Relaxed structures from a DFT study of Ga on As's site near the interface of Al2O3 on As-terminated GaAs(001)

They can include metastable forms and reference structures, such as a clean host or a free molecule. Learned potentials proposed many of the starting structures, and made any amorphous part.

A periodic cell (Al112As111Ga97H8O156, charge -1, net moment 1 μB), relaxed in HSE06:
484
Lattice="11.3358 11.3358 0 -11.3358 11.3358 0 -0.0883 -0.3394 31.3893" pbc="T T T"
As -1.738 3.437 0.019
As -1.692 14.822 0.029
As 1.027 6.424 0.191
As -7.756 14.726 0.179
As -3.648 18.777 0.184
As -3.789 7.325 0.305
As 3.637 14.87 0.263
As 1.128 17.863 0.255
H -0.098 5.438 0.445
As 0.888 11.734 0.392
As -10.444 11.761 0.369
H 0.058 16.811 0.503
As -0.982 21.377 0.53
As -0.993 10.023 0.553
As -6.459 10.166 0.74
As 4.929 10.18 0.718
As -4.756 11.942 0.916
As 6.612 11.968 0.873
Ga -2.713 16.695 1.343
Ga -2.753 5.279 1.386
Ga -0.179 2.525 1.614
Ga 2.717 5.243 1.601
Ga -0.157 13.866 1.615
Ga 5.397 14.014 1.74
Ga -5.973 14.053 1.712
Ga 2.719 16.623 1.686
Ga 0.085 8.041 1.758
Ga 5.943 8.135 1.787
Ga 0.053 19.433 1.786
Ga -5.428 8.188 1.874
Ga -8.56 11.049 1.871
Ga 2.804 10.984 1.864
Ga 8.601 10.958 2.05
Ga -2.746 10.949 2.066
Ga 4.235 6.716 2.798
As -4.3 15.409 2.95
As 7.077 15.317 2.998
As 4.247 18.088 3.046
As 1.319 3.846 3.096
As -1.468 6.679 3.094
As 1.337 15.198 3.146
As -1.472 18.043 3.109
As 1.52 9.413 3.231
As 1.459 20.842 3.235
As -7.192 12.527 3.271
As -1.39 12.511 3.287
As 4.145 12.495 3.265
As 9.944 12.505 3.285
As -4.175 9.546 3.446
As 7.161 9.539 3.375
Ga -0.038 5.287 4.539
Ga -2.945 13.96 4.532
Ga 5.661 16.672 4.498
Ga -5.74 16.756 4.543
Ga 2.994 7.948 4.616
Ga 0.046 10.945 4.586
Ga 5.63 11.013 4.63
Ga -5.719 11.056 4.646
Ga 8.415 13.91 4.573
Ga -0.051 16.644 4.55
Ga 2.879 19.427 4.612
Ga 0.011 22.32 4.625
Ga -2.759 8.042 4.698
Ga -8.631 13.901 4.658
Ga 2.732 13.874 4.668
Ga -2.788 19.413 4.692
As -1.471 3.932 6.021
As -4.289 6.692 6.039
As 1.397 6.686 6.002
As -7.107 9.577 6.033
As -1.376 9.553 6.038
As 4.224 9.563 6.032
As 7.054 12.449 6.017
As -4.277 12.485 6.008
As -7.119 15.294 6.005
As -1.482 15.278 6.013
As 4.235 15.29 5.993
As 1.406 18.034 5.996
As -9.952 12.405 6.074
As 1.385 12.385 6.06
As -4.282 18.05 6.06
As -1.39 20.895 6.051
Ga -0.064 2.489 7.448
Ga 0.027 8.125 7.44
Ga -5.678 8.166 7.441
Ga -2.842 11.009 7.401
Ga 8.487 11.002 7.427
Ga -0.064 13.819 7.425
Ga -5.713 13.87 7.432
Ga 5.632 13.86 7.429
Ga 0.025 19.473 7.44
Ga -2.869 5.309 7.477
Ga 2.799 5.322 7.468
Ga 5.656 8.182 7.455
Ga -8.521 10.989 7.475
Ga 2.825 10.979 7.471
Ga -2.866 16.658 7.484
Ga 2.82 16.662 7.454
As -4.256 9.591 8.847
As 1.377 3.89 8.875
As -1.434 6.747 8.859
As 4.226 6.763 8.872
As 1.406 9.548 8.877
As 7.078 9.59 8.872
As -7.093 12.428 8.865
As -1.454 12.408 8.873
As 4.242 12.431 8.863
As 9.881 12.407 8.885
As -4.292 15.244 8.886
As 1.381 15.228 8.85
As 7.046 15.237 8.888
As -1.422 18.087 8.863
As 4.23 18.099 8.871
As 1.405 20.887 8.882
Ga -0.043 5.315 10.285
Ga -2.848 8.16 10.278
Ga 2.815 8.157 10.317
Ga -5.66 11.024 10.28
Ga -0.033 10.956 10.274
Ga 5.672 11.03 10.287
Ga -8.526 13.823 10.295
Ga -2.875 13.824 10.3
Ga 2.809 13.828 10.286
Ga 8.461 13.823 10.309
Ga -0.032 16.648 10.279
Ga -5.69 16.692 10.29
Ga 5.65 16.688 10.29
Ga -2.842 19.495 10.287
Ga 2.816 19.494 10.317
Ga -0.035 22.293 10.284
As -1.497 3.948 11.718
As -4.246 6.742 11.724
As 1.386 6.71 11.714
As -7.092 9.614 11.688
As -1.467 9.567 11.727
As 4.24 9.616 11.689
As -9.943 12.371 11.679
As 1.391 12.374 11.671
As -7.103 15.277 11.698
As -1.493 15.283 11.709
As 4.231 15.279 11.697
As 1.391 18.044 11.714
As -4.244 18.075 11.725
As -1.463 20.902 11.736
As -4.247 12.404 11.751
As 7.087 12.406 11.76
Ga -0.085 2.45 13.018
Ga -0.085 13.785 13.014
Ga -0.078 8.089 13.107
Ga -5.645 8.222 13.075
Ga 5.692 8.224 13.072
Ga -8.498 11.011 13.14
Ga 2.834 11.014 13.137
Ga -5.647 13.904 13.106
Ga 5.687 13.907 13.11
Ga -0.073 19.422 13.111
Ga -2.89 5.331 13.247
Ga 2.805 5.312 13.158
Ga -2.842 10.981 13.216
Ga 8.494 10.981 13.222
Ga 2.808 16.649 13.161
Ga -2.888 16.665 13.243
As 1.362 3.773 14.438
As 1.362 15.108 14.437
As 4.299 6.813 14.489
As 1.376 9.504 14.457
As -7.08 12.529 14.493
As 4.253 12.53 14.493
As 4.299 18.149 14.496
As 1.381 20.837 14.46
As -4.3 9.547 14.624
As 7.035 9.546 14.626
As -1.384 12.427 14.553
As 9.953 12.428 14.558
As -1.434 6.735 14.671
As -4.296 15.223 14.691
As 7.038 15.225 14.695
As -1.432 18.067 14.67
Ga -0.112 5.04 15.906
Ga 2.831 8.177 15.894
Ga 0.107 10.97 15.92
Ga -5.677 11.138 15.918
Ga 5.656 11.137 15.916
Ga -0.112 16.374 15.907
Ga 2.833 19.514 15.904
Ga 0.111 22.305 15.92
Ga -8.542 13.836 15.999
Ga 2.792 13.835 16
Ga -5.844 16.653 16.023
Ga 5.492 16.654 16.029
Ga -2.799 8.231 16.134
Ga -2.8 13.766 16.102
Ga 8.537 13.768 16.106
Ga -2.797 19.564 16.133
As 1.932 6.072 16.989
As 1.931 17.404 16.994
As -7.65 10.206 17.156
As -1.79 10.179 17.157
As 3.682 10.204 17.152
As 9.549 10.178 17.153
As 3.684 4.37 17.434
As -9.466 11.935 17.408
As 1.867 11.933 17.406
As 3.684 15.703 17.436
As -1.201 3.595 17.517
As -4.276 6.68 17.52
As -1.202 14.927 17.515
As -4.278 18.013 17.516
As -4.299 12.357 17.568
As 7.034 12.356 17.567
H -5.395 13.439 17.756
H 5.939 13.438 17.758
H 1.48 6.354 18.402
H 1.471 17.674 18.408
Al -2.627 5.207 18.602
Al -2.63 16.54 18.597
Al -1.311 9.84 19.423
Al -1.305 21.174 19.418
Al -7.107 10.255 19.505
Al 4.225 10.252 19.5
O -1.598 6.109 19.713
Al -4.947 7.387 19.734
Al 6.385 7.383 19.729
O -1.599 17.444 19.704
O -0.45 8.331 19.962
O -6.284 8.72 20.011
O 5.047 8.715 20.005
O -0.444 19.665 19.957
O -2.94 10.127 20.13
O 8.401 10.127 20.122
O -6.037 11.616 20.102
O 5.294 11.614 20.092
O -3.148 4.334 20.161
O -8.772 10.297 20.187
O 2.559 10.293 20.18
O -3.148 15.668 20.159
O 2.225 18.814 20.25
O 2.218 7.472 20.251
Al -4.07 11.463 20.288
Al 7.268 11.462 20.271
O -8.613 13.315 20.285
O 2.72 13.316 20.273
Al 1.175 9.064 20.406
O 0.054 10.647 20.426
Al -9.859 11.897 20.431
Al 1.473 11.897 20.42
O -5.86 14.575 20.436
O 5.475 14.574 20.426
Al 1.179 20.402 20.406
O 0.058 21.982 20.424
O 5.116 6.248 20.463
O -6.217 6.251 20.463
O 0.258 1.953 20.62
O 0.355 4.622 20.643
O -3.081 12.934 20.572
O 8.258 12.933 20.564
Al -6.897 13.121 20.592
Al 4.436 13.121 20.579
O 0.255 13.29 20.616
O 0.356 15.96 20.635
Al -7.402 7.546 20.713
Al 3.929 7.542 20.709
O 2.84 4.668 20.833
Al 1.547 5.893 20.822
O -3.599 7.743 20.804
O 7.736 7.742 20.793
Al -4.089 14.4 20.824
Al 7.246 14.398 20.814
O 2.84 16.006 20.821
Al 1.549 17.233 20.809
Al -1.451 4.757 20.94
Al -1.75 7.419 20.934
Al -1.451 16.092 20.933
Al -1.751 18.754 20.925
Al 1.528 3.254 20.968
Al 1.529 14.592 20.955
Al 4.59 4.688 21.15
Al 4.59 16.023 21.14
Al -1.354 1.656 21.294
Al -1.355 12.994 21.297
Al -3.468 9.24 21.865
Al 7.867 9.241 21.852
O -1.646 3.263 22.071
O -4.13 10.922 22.123
O 7.201 10.921 22.107
O -1.647 14.602 22.074
O -1.738 20.236 22.144
O -1.599 6.053 22.191
O -1.736 8.903 22.153
O 1.051 9.041 22.179
O -1.599 17.388 22.181
O 1.052 20.378 22.178
O -9.564 11.953 22.301
O 1.772 11.951 22.289
O 4.395 13.031 22.348
O -7.572 7.721 22.446
O 3.759 7.719 22.442
Al -0.408 10.121 22.392
O -6.936 13.031 22.36
Al -0.411 21.453 22.389
O 1.324 6.358 22.533
O -1.191 11.738 22.506
O 10.142 11.734 22.502
O 1.329 17.696 22.523
O -4.326 14.24 22.599
O 7.007 14.236 22.589
O 1.468 3.435 22.912
O 4.139 10.241 22.942
O 1.474 14.771 22.898
O -6.484 15.858 22.863
O 4.848 15.853 22.854
Al 2.07 7.907 23.025
O -7.199 10.242 22.957
Al -7.932 11.726 23.039
Al 3.404 11.723 23.025
Al 2.071 19.244 23.024
O -4.659 8.529 23.172
O 6.675 8.526 23.158
Al -6.399 8.813 23.277
Al 4.935 8.811 23.267
Al -2.773 3.058 23.417
Al 5.446 13.942 23.441
Al -2.769 14.397 23.426
Al -5.885 13.942 23.453
Al 1.34 1.789 23.595
Al 1.341 13.125 23.578
Al 1.303 5.051 23.73
Al 7.513 11.561 23.737
Al 1.309 16.387 23.714
Al -3.818 11.561 23.754
Al -1.802 5.929 23.919
Al -1.798 17.262 23.908
O -0.13 10.329 24.193
O -2.695 12.882 24.235
O 8.635 12.88 24.227
O -0.143 21.652 24.192
O -2.859 4.506 24.359
O -5.316 12.27 24.372
O 6.014 12.269 24.357
O -2.848 15.843 24.374
O -2.578 18.726 24.448
O -2.586 7.394 24.461
O 8.653 10.414 24.545
Al -1.287 11.743 24.544
Al 10.04 11.737 24.539
O -8.594 12.465 24.51
O 2.741 12.463 24.497
O -0.041 1.781 24.629
Al 4.607 5.054 24.598
O 2.762 5.595 24.596
O -2.676 10.416 24.565
O -0.032 13.13 24.623
Al 4.602 16.386 24.588
O 2.763 16.933 24.587
O -0.243 5.363 24.671
O 2.06 8.483 24.675
O -0.236 16.695 24.655
O 2.058 19.816 24.676
Al -4.596 7.67 24.822
Al 6.742 7.669 24.806
O -6.408 8.248 24.944
O 4.928 8.243 24.933
O 4.963 14.654 24.946
O -5.057 5.938 25.013
O -6.368 14.656 24.956
O -5.045 17.275 25.014
Al -2.218 8.888 25.342
Al -2.212 20.226 25.321
Al 0.781 9.518 25.403
Al 0.778 20.852 25.403
Al -3.849 4.89 25.826
Al -7.855 9.012 25.81
Al 3.486 9.002 25.807
Al -3.836 16.241 25.846
O 4.252 10.596 25.941
O -7.084 10.599 25.958
Al -5.725 11.706 26.008
Al 5.613 11.702 25.993
O 7.573 8.532 26.232
Al -8.475 11.885 26.203
Al 2.861 11.878 26.183
O -3.76 8.522 26.265
O -0.606 8.751 26.291
O -0.608 20.078 26.286
Al -0.037 1.962 26.416
Al 2.741 6.024 26.388
O -9.416 10.341 26.387
O 1.921 10.343 26.39
Al -0.014 13.313 26.406
Al 2.74 17.367 26.377
O 4.167 5.045 26.476
Al -0.514 5.116 26.522
O -1.029 11.845 26.509
O 10.287 11.825 26.508
O 4.153 16.37 26.474
Al -0.511 16.453 26.497
O -2.366 5.612 26.589
O -2.334 16.955 26.601
Al -6.596 14.724 26.731
Al 4.736 14.719 26.722
O 1.697 1.871 26.809
O -6.872 12.854 26.84
O 4.459 12.851 26.826
O 1.715 13.201 26.817
O -4.35 11.392 26.936
O 6.991 11.401 26.918
O -0.739 3.452 26.968
O 1.152 5.595 26.963
O 3.174 7.679 26.963
O -0.714 14.797 26.97
O -4.778 15.184 26.97
O 6.553 15.17 26.955
O 1.147 16.943 26.953
O 3.173 19.018 26.961
Al -3.618 8.412 27.992
Al 7.704 8.388 27.953
Al -0.215 8.686 28.111
Al -0.229 20.002 28.107
Al -0.999 11.646 28.28
Al 10.31 11.611 28.282
Al -2.516 5.652 28.363
O -7.563 14.504 28.394
O 3.774 14.489 28.411
Al -2.503 17.005 28.385
O -3.949 18.054 28.408
O -3.912 6.747 28.487
Al 1.714 2.347 28.554
O -0.79 5.517 28.588
O -1.926 8.613 28.617
Al 6.946 11.442 28.634
Al -4.394 11.48 28.649
Al 1.734 13.692 28.561
O -0.777 16.849 28.636
O -1.942 19.896 28.599
O -0.146 1.744 28.696
O 1.047 7.62 28.67
O 0.204 10.34 28.666
Al 4.457 12.73 28.734
O -0.119 13.104 28.713
Al -4.524 14.923 28.744
Al 6.808 14.906 28.728
O 1.046 18.95 28.672
O 0.193 21.655 28.658
Al 2.964 7.704 28.759
Al -6.889 12.752 28.766
Al 2.966 19.046 28.754
O -2.862 4.028 28.87
Al 1.044 5.735 28.911
O -2.856 15.377 28.881
Al 1.058 17.073 28.889
Al -0.804 3.516 29.038
O -6.192 11.11 29.01
O 5.144 11.093 28.972
O -8.678 12.211 29.014
O -5.089 13.276 28.984
O 6.238 13.264 28.974
O 1.045 3.877 29.123
O 2.912 5.892 29.071
O 8.792 11.282 29.12
O -2.527 11.352 29.114
O 2.673 12.228 29.062
Al -0.779 14.876 29.053
O 1.077 15.23 29.129
O 2.921 17.235 29.057
O -4.223 9.543 29.22
O 7.08 9.507 29.179
O -6.493 7.798 29.289
O 4.832 7.784 29.292
O -8.391 9.427 29.373
O 2.947 9.428 29.37
O -5.67 16.204 29.435
O 5.668 16.203 29.389
Al -9.585 10.744 29.54
Al 3.903 4.481 29.633
Al 1.763 10.748 29.56
Al 3.912 15.827 29.621
Al -5.227 6.579 29.738
Al 6.124 6.588 29.719
Al 4.766 9.546 29.729
Al -6.579 9.555 29.74
Al 8.757 9.635 29.982
Al -2.536 9.733 29.962
H -4.46 11.76 30.85
H 6.903 11.848 30.815

A periodic cell (Al112As111Ga97H8O156, charge -2), relaxed in HSE06:
484
Lattice="11.3358 11.3358 0 -11.3358 11.3358 0 -0.0883 -0.3394 31.3893" pbc="T T T"
As -1.736 3.427 0.02
As -1.677 14.818 0.007
As 1.034 6.42 0.196
As -7.729 14.707 0.177
As -3.654 18.768 0.194
As -3.786 7.318 0.302
As 3.643 14.866 0.26
As 1.129 17.861 0.251
H -0.103 5.448 0.445
As 0.882 11.738 0.376
As -10.438 11.76 0.372
As -0.992 10.021 0.538
H 0.056 16.809 0.493
As -0.979 21.374 0.533
As -6.456 10.153 0.739
As 4.926 10.183 0.724
As -4.751 11.924 0.911
As 6.612 11.969 0.869
Ga -2.714 16.666 1.349
Ga -2.743 5.275 1.388
Ga -0.171 2.527 1.622
Ga 2.754 5.258 1.611
Ga -0.157 13.859 1.605
Ga 5.402 14.008 1.744
Ga -5.934 14.052 1.716
Ga 2.718 16.616 1.684
Ga 0.094 8.05 1.76
Ga 5.898 8.108 1.797
Ga 0.052 19.428 1.788
Ga -5.424 8.179 1.875
Ga -8.55 11.049 1.874
Ga 2.791 10.988 1.863
Ga -2.74 10.939 2.06
Ga 8.594 10.947 2.054
Ga 4.236 6.699 2.866
As -4.227 15.34 2.96
As 7.082 15.315 2.998
As 4.248 18.08 3.045
As 1.336 3.843 3.091
As -1.459 6.675 3.091
As 1.335 15.191 3.142
As -1.473 18.037 3.105
As 1.463 9.469 3.239
As 1.464 20.839 3.232
As -7.178 12.527 3.267
As -1.383 12.502 3.277
As 4.146 12.493 3.264
As 9.944 12.498 3.282
As -4.169 9.537 3.445
As 7.151 9.524 3.367
Ga -5.739 16.745 4.39
Ga -0.017 5.29 4.54
Ga 2.973 7.982 4.495
Ga -2.92 13.927 4.522
Ga -0.057 16.636 4.548
Ga 5.663 16.666 4.499
Ga 0.025 10.961 4.578
Ga 5.626 10.997 4.632
Ga -5.711 11.053 4.645
Ga 8.42 13.905 4.574
Ga 2.88 19.422 4.611
Ga 0.013 22.314 4.624
Ga -2.75 8.037 4.697
Ga -8.609 13.907 4.665
Ga 2.73 13.866 4.667
Ga -2.806 19.395 4.695
As -1.462 3.93 6.014
As -4.284 6.687 6.038
As 1.418 6.71 5.974
As -7.102 9.572 6.031
As -1.374 9.551 6.041
As 4.202 9.55 6.008
As 7.054 12.443 6.012
As -4.268 12.475 6.012
As -7.074 15.295 5.978
As -1.479 15.266 6.015
As 4.236 15.283 5.992
As -4.297 18 6.024
As 1.406 18.027 5.994
As -1.393 20.884 6.042
As -9.944 12.4 6.066
As 1.383 12.381 6.063
Ga -0.056 2.485 7.441
Ga 2.819 5.319 7.418
Ga 0.037 8.109 7.424
Ga -5.674 8.161 7.439
Ga 5.657 8.159 7.404
Ga -2.842 10.998 7.401
Ga 8.487 10.993 7.42
Ga -0.06 13.817 7.424
Ga -5.722 13.866 7.421
Ga 5.635 13.851 7.425
Ga 0.022 19.467 7.436
Ga -2.861 5.302 7.473
Ga -8.519 10.984 7.472
Ga 2.836 10.969 7.456
Ga -2.873 16.662 7.466
Ga 2.82 16.657 7.452
As 7.07 9.573 8.85
As 1.391 3.895 8.853
As -1.431 6.744 8.856
As 4.23 6.755 8.853
As 1.408 9.542 8.868
As -4.255 9.583 8.853
As -7.088 12.417 8.866
As -1.451 12.402 8.872
As 4.242 12.426 8.861
As 9.884 12.401 8.878
As -4.288 15.235 8.878
As 1.384 15.224 8.854
As 7.049 15.231 8.885
As -1.421 18.076 8.86
As 4.232 18.093 8.871
As 1.406 20.88 8.878
Ga -0.034 5.307 10.27
Ga 2.821 8.148 10.297
Ga -2.845 8.151 10.276
Ga -0.029 10.948 10.266
Ga -5.661 11.016 10.28
Ga 5.676 11.018 10.272
Ga -8.525 13.821 10.28
Ga -2.875 13.82 10.292
Ga 2.814 13.822 10.284
Ga 8.465 13.815 10.302
Ga -0.031 16.646 10.277
Ga -5.688 16.686 10.272
Ga 5.653 16.681 10.287
Ga -2.845 19.49 10.272
Ga 2.817 19.488 10.314
Ga -0.033 22.288 10.278
As -1.491 3.943 11.711
As -4.245 6.735 11.726
As 1.391 6.705 11.706
As -7.091 9.605 11.691
As -1.464 9.562 11.726
As 4.243 9.607 11.681
As -9.941 12.368 11.674
As 1.393 12.368 11.67
As -7.1 15.273 11.691
As -1.492 15.277 11.708
As 4.234 15.274 11.699
As 1.393 18.039 11.716
As -4.244 18.069 11.717
As -1.465 20.896 11.73
As -4.245 12.399 11.75
As 7.088 12.397 11.753
Ga -0.083 2.445 13.013
Ga -0.083 13.779 13.011
Ga 2.807 5.307 13.149
Ga -0.073 8.082 13.101
Ga -5.644 8.215 13.076
Ga 5.693 8.217 13.064
Ga -8.498 11.007 13.136
Ga 2.838 11.006 13.13
Ga -5.646 13.899 13.1
Ga 5.691 13.898 13.105
Ga -0.074 19.419 13.107
Ga -2.885 5.324 13.241
Ga -2.84 10.976 13.213
Ga 8.496 10.976 13.216
Ga 2.81 16.644 13.161
Ga -2.887 16.661 13.236
As 1.363 3.769 14.436
As 1.363 15.103 14.438
As 4.3 6.808 14.487
As 1.378 9.499 14.455
As -7.079 12.525 14.492
As 4.255 12.523 14.491
As 4.3 18.144 14.5
As 1.38 20.833 14.46
As -4.298 9.543 14.625
As 7.036 9.54 14.623
As -1.383 12.423 14.554
As 9.954 12.424 14.556
As -1.431 6.729 14.669
As -4.295 15.219 14.689
As 7.041 15.219 14.694
As -1.432 18.062 14.669
Ga -0.109 5.036 15.906
Ga 2.832 8.172 15.893
Ga 0.109 10.965 15.918
Ga -5.677 11.133 15.918
Ga 5.657 11.13 15.916
Ga -0.111 16.37 15.907
Ga 2.832 19.51 15.904
Ga 0.112 22.304 15.919
Ga -8.541 13.832 15.996
Ga 2.795 13.829 15.997
Ga -5.844 16.648 16.02
Ga 5.495 16.647 16.029
Ga -2.796 8.226 16.131
Ga -2.8 13.763 16.101
Ga 8.54 13.764 16.104
Ga -2.797 19.561 16.13
As 1.934 6.065 16.993
As 1.934 17.398 16.998
As -7.651 10.204 17.159
As -1.787 10.174 17.158
As 3.683 10.199 17.154
As 9.551 10.172 17.154
As 3.687 4.363 17.435
As -9.466 11.934 17.409
As 1.868 11.929 17.407
As 3.687 15.695 17.437
As -1.202 3.594 17.52
As -4.276 6.679 17.523
As -1.205 14.927 17.519
As -4.28 18.012 17.518
As -4.299 12.353 17.571
As 7.036 12.35 17.568
H -5.394 13.435 17.761
H 5.941 13.432 17.76
H 1.48 6.341 18.407
H 1.474 17.663 18.414
Al -2.627 5.208 18.605
Al -2.632 16.541 18.601
Al -1.31 9.841 19.424
Al -1.304 21.175 19.42
Al -7.108 10.259 19.507
Al 4.224 10.254 19.502
O -1.598 6.111 19.717
Al -4.947 7.389 19.735
Al 6.384 7.384 19.731
O -1.6 17.446 19.709
O -0.45 8.332 19.966
O -6.284 8.723 20.013
O 5.047 8.717 20.008
O -0.444 19.666 19.962
O -2.938 10.13 20.133
O 8.401 10.129 20.123
O -6.039 11.619 20.105
O 5.292 11.617 20.093
O -3.149 4.337 20.165
O -8.772 10.3 20.192
O 2.559 10.295 20.184
O -3.15 15.671 20.165
O 2.217 7.474 20.255
Al -4.07 11.466 20.287
Al 7.268 11.465 20.269
O -8.614 13.318 20.291
O 2.719 13.319 20.277
O 2.224 18.816 20.252
Al 1.174 9.067 20.41
O 0.055 10.649 20.427
Al -9.859 11.9 20.437
Al 1.472 11.9 20.422
O -5.861 14.578 20.441
O 5.475 14.577 20.427
Al 1.178 20.405 20.409
O 0.058 21.984 20.426
O -6.218 6.254 20.465
O 5.115 6.251 20.467
O 0.257 1.955 20.623
O 0.354 4.624 20.649
O -3.081 12.938 20.575
O 8.258 12.936 20.565
Al -6.898 13.124 20.596
Al 4.436 13.123 20.58
O 0.253 13.294 20.618
O 0.355 15.963 20.641
Al 3.928 7.546 20.713
Al -7.403 7.55 20.716
O 2.839 4.67 20.838
Al 1.547 5.896 20.826
O -3.599 7.746 20.805
O 7.735 7.745 20.795
Al -4.09 14.403 20.83
Al 7.245 14.4 20.818
O 2.839 16.008 20.825
Al 1.548 17.236 20.813
Al -1.452 4.759 20.945
Al -1.751 7.421 20.938
Al -1.452 16.095 20.938
Al -1.752 18.756 20.929
Al 1.527 3.256 20.976
Al 1.527 14.594 20.961
Al 4.589 16.026 21.142
Al 4.589 4.691 21.155
Al -1.354 1.658 21.298
Al -1.356 12.998 21.301
Al -3.469 9.244 21.867
Al 7.865 9.244 21.854
O -1.647 3.265 22.074
O -4.13 10.926 22.125
O 7.201 10.925 22.108
O -1.648 14.605 22.079
O -1.739 20.239 22.146
O -1.6 6.056 22.195
O -1.737 8.905 22.155
O 1.05 9.043 22.182
O -1.601 17.391 22.187
O 1.05 20.38 22.181
O -9.566 11.958 22.307
O 1.77 11.955 22.291
O 4.396 13.034 22.349
O -7.574 7.726 22.448
O 3.758 7.722 22.445
Al -0.409 10.125 22.396
O -6.937 13.035 22.365
Al -0.413 21.456 22.394
O 1.323 6.36 22.538
O -1.192 11.741 22.508
O 10.141 11.736 22.504
O 1.328 17.699 22.526
O -4.326 14.243 22.604
O 7.007 14.237 22.592
O 1.466 3.438 22.919
O 4.141 10.245 22.935
O 1.473 14.774 22.903
O -6.484 15.863 22.868
O 4.848 15.858 22.855
Al 2.068 7.909 23.03
O -7.199 10.248 22.954
Al -7.933 11.731 23.044
Al 3.403 11.726 23.024
Al 2.07 19.247 23.028
O -4.661 8.533 23.172
O 6.673 8.53 23.159
Al -6.401 8.819 23.279
Al 4.933 8.815 23.27
Al -2.773 3.06 23.421
Al 5.447 13.94 23.445
Al -2.77 14.401 23.433
Al -5.885 13.943 23.46
Al 1.338 1.792 23.605
Al 1.341 13.128 23.585
Al 1.301 5.055 23.739
Al 7.514 11.563 23.739
Al 1.306 16.391 23.721
Al -3.818 11.563 23.758
Al -1.803 5.932 23.925
Al -1.8 17.266 23.915
O -0.13 10.333 24.196
O -2.695 12.885 24.238
O 8.635 12.883 24.23
O -0.142 21.656 24.196
O -2.862 4.51 24.36
O -5.316 12.275 24.376
O 6.016 12.271 24.359
O -2.85 15.848 24.379
O -2.58 18.732 24.45
O -2.589 7.398 24.461
O 8.653 10.416 24.547
O -8.593 12.467 24.516
O 2.744 12.466 24.496
O -0.043 1.783 24.639
Al 4.605 5.057 24.604
O 2.761 5.6 24.602
O -2.676 10.418 24.566
Al -1.285 11.747 24.554
Al 10.04 11.74 24.551
O -0.031 13.132 24.631
Al 4.601 16.389 24.59
O 2.764 16.938 24.589
O -0.245 5.368 24.677
O 2.059 8.488 24.677
O -0.237 16.702 24.661
O 2.057 19.821 24.678
Al -4.598 7.674 24.824
Al 6.741 7.673 24.809
O 4.927 8.248 24.936
O -6.409 8.254 24.945
O 4.961 14.656 24.947
O -5.059 5.941 25.013
O -6.375 14.658 24.959
O -5.045 17.279 25.017
Al -2.22 8.891 25.346
Al -2.214 20.229 25.327
Al 0.78 9.522 25.407
Al 0.777 20.857 25.408
Al -3.851 4.894 25.83
Al -7.857 9.02 25.814
Al 3.484 9.007 25.813
O 4.255 10.6 25.94
Al -3.838 16.248 25.855
O -7.082 10.605 25.96
Al -5.726 11.715 26.016
Al 5.617 11.704 25.998
O 7.571 8.538 26.234
Al -8.473 11.893 26.213
Al 2.865 11.883 26.185
O -3.765 8.526 26.264
O -0.608 8.752 26.291
O -0.608 20.081 26.288
Al -0.04 1.963 26.433
Al 2.741 6.026 26.399
O -9.413 10.345 26.388
O 1.924 10.347 26.388
Al -0.014 13.315 26.421
Al 2.743 17.371 26.383
O 4.169 5.05 26.478
Al -0.515 5.122 26.534
O -1.031 11.844 26.506
O 10.285 11.822 26.51
O 4.155 16.372 26.474
Al -0.513 16.463 26.511
O -2.37 5.618 26.589
O -2.338 16.966 26.605
Al -6.599 14.727 26.737
Al 4.736 14.72 26.724
O 1.699 1.882 26.807
O -6.873 12.86 26.849
O 4.463 12.854 26.826
O 1.723 13.212 26.808
O -4.349 11.399 26.939
O 6.995 11.405 26.922
O -0.748 3.456 26.967
O 1.152 5.595 26.967
O 3.173 7.683 26.966
O -0.72 14.804 26.966
O -4.781 15.186 26.971
O 6.552 15.171 26.955
O 1.15 16.947 26.953
O 3.175 19.022 26.962
Al -3.625 8.415 27.993
Al 7.7 8.39 27.955
Al -0.221 8.685 28.115
Al -0.231 20.002 28.113
Al -1.001 11.644 28.278
Al 10.309 11.608 28.287
Al -2.52 5.657 28.366
O -7.581 14.51 28.394
O 3.767 14.49 28.409
Al -2.505 17.017 28.394
O -3.959 18.058 28.404
O -3.917 6.749 28.483
Al 1.727 2.36 28.551
O -0.793 5.524 28.582
O -1.933 8.618 28.613
Al 6.947 11.437 28.64
Al 1.751 13.701 28.553
O -0.774 16.856 28.623
O -1.944 19.892 28.6
O -0.146 1.745 28.681
O 1.045 7.623 28.669
O 0.202 10.341 28.657
Al -4.398 11.491 28.653
Al 4.459 12.73 28.738
O -0.111 13.104 28.683
Al -4.526 14.933 28.748
Al 6.807 14.908 28.73
O 1.048 18.953 28.672
O 0.195 21.654 28.658
Al 2.964 7.707 28.763
Al -6.894 12.763 28.792
Al 2.97 19.05 28.756
O -2.865 4.033 28.872
Al 1.04 5.74 28.927
O -2.861 15.388 28.88
Al 1.061 17.077 28.895
Al -0.805 3.514 29.044
O -6.193 11.118 29.015
O 5.144 11.092 28.969
O -8.683 12.21 29.005
O -5.092 13.286 28.985
O 6.236 13.267 28.974
Al -0.773 14.875 29.05
O 1.039 3.879 29.125
O 2.911 5.894 29.069
O 8.793 11.277 29.125
O -2.531 11.356 29.108
O 2.675 12.228 29.051
O 1.08 15.233 29.121
O 2.924 17.237 29.053
O -4.23 9.546 29.218
O 7.08 9.509 29.18
O -6.492 7.8 29.286
O 4.827 7.79 29.295
O -8.388 9.431 29.371
O 2.942 9.432 29.366
O -5.677 16.21 29.43
O 5.665 16.204 29.384
Al -9.585 10.746 29.545
Al 3.9 4.483 29.644
Al 1.759 10.752 29.556
Al 3.911 15.828 29.624
Al -5.228 6.579 29.74
Al 6.12 6.593 29.727
Al -6.574 9.558 29.741
Al 4.758 9.551 29.738
Al 8.753 9.626 29.993
Al -2.544 9.74 29.963
H -4.449 11.728 30.842
H 6.909 11.86 30.813
